Calculated properties

The reaction C3H9Si* + NH3 → C3H11NSi + H* at a full inhibitor layer of (dimethylamino)trimethylsilane (bound by SiMe3(NMe2) + H* → SiC3H9* + C2H7N; 0.7 per nm²) on methylated amorphous SiO2 (a model of SiOCH), with 2.8 Si-CH3 and 1.4 OH per nm² (1.45 nm² cell, gas at 10 Pa) was studied in transition-state theory on r2SCAN+rVV10 (remark: this method missed its lab check on layers' densities and losses; one patch of a glass that a learned potential made; the slab may have a lower form), where its activation energy for reaction out of the adsorbed state from the Arrhenius equation at 250 °C equals 1.40 eV, its log10 of the prefactor of the reaction from the adsorbed state in s⁻¹ at 250 °C equals 9.8, its log10 of the first-order rate constant for reaction of the adsorbed species, in s⁻¹, at 250 °C equals -3.6, its log10 of the back-reaction rate constant in s⁻¹ at 250 °C equals 2.9, its Ea,des of the gaseous product at 250 °C (Arrhenius) equals 0.76 eV and its log₁₀ of the Arrhenius prefactor for desorption of the gaseous reaction product, in s⁻¹, at 250 °C equals 17.9. Al₃Ir in amorphous form (rapidly cooled from the liquid state) was studied in r2SCAN on PBEsol geometries (remark: a learned potential made the glass), where its approximate Al share of the PDOS at EF equals 31 % and its approximate Ir share of the PDOS at EF equals 69 %. gaseous TaCl4(dmae)⁻ (doublet, anion of: tetrachloro(2-dimethylaminoethoxo)tantalum) was studied in ωB97X-D3(BJ), where its shortest centre–ligand Ta–Cl bond distance equals 2.371 angstrom, its longest center-to-ligand Ta–Cl distance equals 2.453 angstrom, its Ta–O distance equals 1.916 angstrom, its Ta–N distance equals 2.452 angstrom, its smallest Cl–Ta–Cl valence angle equals 89 degrees and its largest angle subtended at Ta by two Cl atoms equals 178 degrees. Within rev-vdW-DF2//r2SCAN+rVV10, the reaction SiCl4(g) → SiCl3* + Cl* (dissociative adsorption) at the two atoms of one dimer (bare Ge and bare Ge) on Ge(001)-(2×1):H surface, apart from the reacting sites (2.56 nm² slab cell) (remark: not checked against measurements) is found to have an adsorption energy of the reactant before it reacts (negative values mean binding) of -0.40 eV and a product energy referenced to the separated reactants of -1.49 eV. Within HSE06 on r2SCAN geometries, a Ga atom (with a share of the trapped electrons; neighbours O at 1.94, 1.94, 1.96 and 2.03 Å; nearest metal Ga at 2.49 Å; 2.66 Å from the defect) at an O vacancy holding one H (charge -1; as H on metal; the missing O was bonded to 2 Ga and 1 Zn; nearest metals Ga at 1.9 Å, Zn at 2.1 Å, Ga at 2.7 Å, Ga at 3.1 Å and Zn at 3.4 Å) in amorphous-phase InGaZnO₄ (remark: such values missed their lab check; a learned potential made the glass; it may ionize in a larger cell; metals trap two of the electrons, and in HSE06 such forms are almost never as stable as charge +1) is found to have a ⁷¹Ga quadrupole coupling constant (C_Q) of -17.3 MHz and an electric-field-gradient (EFG) asymmetry η of 0.63. A Cl atom (bonded to Ta; Cl-Ta 2.25 Å) of intact adsorbed TaCl5 on H-terminated Si(100)-(2×1) (one H per dimer atom) (coverage = 0.85/nm2) was studied in PBEsol ΔSCF on r2SCAN+rVV10 geometries (remark: not checked against measurements), where its Cl 2p3/2 core-electron binding energy shift (ΔCEBE) from Cl attached to Ta by a bond of 2.27 Å in gaseous TaCl₅ equals -1.73 eV. N on O's site in amorphous In-Ga-Zn oxide (In:Ga:Zn = 3:2:1) (mean over sites, Fermi level at the conduction band minimum, against ½N2 and ½O2) was studied in HSE06 (remark: a learned potential made the glass; not checked against measurements, and a related check on crystals missed; a single hole may be bound too weakly), where its formation energy of the defect in the 0 charge state equals 4.67 eV. Within r2SCAN+rVV10, an unsupported (011) nanosheet comprising 8 cationic layers of orthorhombic Pca21-ZrO₂ (polar axis [001], adsorbates: F⁻ (positive face) and H⁺ (negative face), 1 each per 38 Å²) (remark: not checked against measurements) is found to have an average bond length d_avg of O coordinated to 2 metal atoms at the surface with negative polarization charge of 2.07 angstrom, an average Bader charge of O bonded to 2 cations at the negative polar face of -1.31 e, an average bond length d_avg of O coordinated to 3 metal atoms at the surface with negative polarization charge of 2.13 angstrom, an average Bader charge of O bonded to 3 cations at the negative polar face of -1.32 e, a mean length of the bonds from OH to its 2 coordinating metal ions at the negative polar termination of 2.22 angstrom and an average Bader charge of OH coordinated to 2 cations on the negatively polarized surface of -0.72 e. Within LAK on r2SCAN geometries, an O atom (bonded to 4 In at 2.15 to 2.21 Å) in amorphous In-Ga-Zn oxide (In:Ga:Zn = 10:1:1) (defect-free, quenched sample 4) (remark: such values missed their lab check; a learned potential made the glass; the sign means little, as η is near 1) is found to have an electric quadrupole coupling constant C_Q of the O-17 nucleus of -0.93 MHz. Within ωB97M-V//ωB97X-D3(BJ), gaseous Bi(OH)2 (name: dihydroxobismuth) (remark: not checked against measurements) is found to have a vertical IE of 7.93 eV, a first adiabatic ionization energy of 7.53 eV, a vertical EA of 1.09 eV, an adiabatic electron affinity of 1.36 eV and a vertical electron detachment energy of the anion of 1.54 eV. the bond scission of adsorbed NH₃ that gives NH₂* and H* on iridium (111) was studied in RPBE//rev-vdW-DF2, where its activation energy from the adsorbed reactant equals 1.38 eV and its transition-state energy relative to the gas-phase reactant equals 0.64 eV. Within harmonic transition-state theory on rev-vdW-DF2, the Ti(NH)F₂*-to-Ti(HF)NF* step over the N/Ti-terminated TiN(100) facet (remark: this method missed its lab check on barriers) is found to have a log10 of the forward rate constant in s⁻¹ at 200 °C of -17.0, a log10 of the forward rate constant in s⁻¹ at 300 °C of -11.7, a log10 of the forward rate constant in s⁻¹ at 400 °C of -8.0 and a log₁₀ of the backward rate constant kb (s⁻¹) at 300 °C of 11.5. Within GGA-PBEsol, the band of the Mo-Cl stretch of Cl bonded to Mo (mixed with the skeletal bend at Mo bonded to C, Cl and two O; one mode per cell) at the reacting site after the step C-H* + MoO2Cl2 → C-MoO2Cl* + HCl on diamond (111) slab with every top-layer C capped by a single H (lateral cell size 0.9 nm²) (remark: the product may have lower forms) is found to have a harmonic frequency of 415 cm^-1. Within r²SCAN, a Ga atom (bonded to 5 O; to 4 O without the defect; 3.78 Å from the defect) at an O vacancy (charge 0; the missing O was bonded to 1 Ga and 3 Zn; nearest metals Zn at 1.5 Å, Ga at 1.7 Å, Zn at 1.8 Å, Zn at 2.5 Å and Ga at 3.3 Å) in amorphous gallium-zinc oxide (1:1 Ga:Zn) (remark: such values missed their lab check; a learned potential made the glass) is found to have a ⁷¹Ga quadrupole coupling constant (C_Q) of -26.4 MHz and an electric-field-gradient (EFG) asymmetry η of 0.56. an unsupported (110) nanosheet comprising 7 cationic layers of m-HfO₂ (P21/c) (zero adsorbate coverage) was studied in LDA on r2SCAN+rVV10 geometries (remark: not checked against measurements), where its surface energy σ (mean of both faces) equals 1.95 J/m2, its energy measured from that of the bulk P21/c monoclinic structure equals 660.0 meV per cation and its absolute vacuum-level difference between the two surfaces equals 0.06 eV. Within r²SCAN, a near-interface Zn vacancy with added H in an amorphous HfO₂/amorphous InGaZn₄O₇ stack (2.2 Å into the a-InGaZn₄O₇ from interface 1) (remark: one site in one model; the glass itself may hold the carrier; the passivant doesn't stay bonded at the defect; the defect moves or rebonds away from this site; includes a wider rearrangement of the stack; its depth differs with its charge; the same calculation in HSE06 missed its lab check) is found to have a Fermi level above the amorphous InGaZn₄O₇ VBM at which charge states +2 and -1 have equal formation energy of 0.40 eV. Hf(NO3)4 adsorbed on OH-covered Cu₂O(100) (5.6 bridging OH per nm²), a model for native Cu oxide (lateral cell area: 1.43 nm²) was studied in transition-state theory on rev-vdW-DF2//r2SCAN+rVV10 (remark: not checked against measurements), where its Arrhenius E_des for intact molecular desorption at 250 °C equals 1.31 eV, its log10 of the first-order rate constant for molecular desorption in s⁻¹ at 150 °C equals 4.0, its log10 of the first-order rate constant for molecular desorption in s⁻¹ at 250 °C equals 7.0, its log10 of the first-order rate constant for molecular desorption in s⁻¹ at 350 °C equals 9.0 and its log10 of the first-order rate constant for molecular desorption in s⁻¹ at 450 °C equals 10.4. A Ga atom (bonded to 4 O; 3.64 Å from the defect) at an O vacancy (charge +2; the missing O was bonded to 2 In and 1 Ga; nearest metals In at 2.1 Å, In at 2.4 Å, Ga at 2.6 Å, Ga at 3.6 Å and In at 3.7 Å) in amorphous indium-gallium oxide (1:1 In:Ga) was studied in r²SCAN (remark: such values missed their lab check; a learned potential made the glass; includes a lasting rearrangement of the glass), where its ⁷¹Ga quadrupole coupling constant (C_Q) equals -8.0 MHz and its electric-field-gradient (EFG) asymmetry η equals 0.80. Within detailed balance with unit sticking on optB88-vdW//rev-vdW-DF2, RhCp(CO)2 adsorbed on Rh(111) (remark: the same calculation in rev-vdW-DF2 missed its lab check on binding energies) is found to have a base-10 logarithm of the desorption rate constant in s⁻¹ at 200 °C of -15.2, a base-10 logarithm of the desorption rate constant in s⁻¹ at 300 °C of -9.4 and a base-10 logarithm of the desorption rate constant in s⁻¹ at 400 °C of -5.4. Within optB88-vdW//rev-vdW-DF2, the splitting of surface-bound C₂H₆ into 2 surface-bound CH₃ fragments on aluminum-terminated RuAl(100) (remark: the same calculation in rev-vdW-DF2 missed its lab check) is found to have an activation energy from the adsorbed reactant of 2.41 eV and a transition-state energy relative to the gas-phase reactant of 2.16 eV. Within r2SCAN+rVV10, SiF₄/Ru(0001), clean surface (coverage 0.99 × 10¹⁴ cm⁻², molecular state) is found to have a surface deformation energy of 0.00 eV, a molecular deformation energy on adsorption of 0.00 eV, an interaction energy between the deformed adsorbate and the deformed surface of -0.35 eV, a nonlocal vdW term of the adsorption energy of -0.25 eV, a change in zero-point vibrational energy on adsorption of 0.00 eV and a highest harmonic wavenumber of the adsorbate of 1018 cm^-1. Ge (Fd-3m) with P on 1.85% of the Ge sites (8.1×10²⁰ cm⁻³) (periodic array of neutral dopants, at the undoped r2SCAN lattice, no spin-orbit coupling, conduction band edge taken at L) was studied in r²SCAN (remark: not checked against measurements; the sampled k-points may miss some valleys), where its Fermi energy above the conduction band edge for jellium doping of the pure host to the same electron density equals 0.432 eV. electron-impact cracking of RhCl(CO)₂ gas to RhCl(CO)⁺ + CO + 2e⁻ was studied in CCSD(T)//ωB97X-D3(BJ) (remark: not checked against measurements), where its thermodynamic threshold energy at 0 K equals 11.10 eV. a Si dangling bond (backed by three O) near the interface of SiO2 on Si(110) (4.3 Å into the amorphous SiO2 from interface 2) was studied in HSE06 (remark: one site in one model; this method missed its lab check), where its E(+1/0) − EV, with EV of Si equals 0.85 eV, its E_CBM(Si) − ε(+1/0) equals 0.28 eV, its Fermi level above the amorphous SiO₂ VBM at which charge states +1 and 0 have equal formation energy equals 4.44 eV and its E_CBM(a-SiO₂) − ε(+1/0) equals 3.03 eV.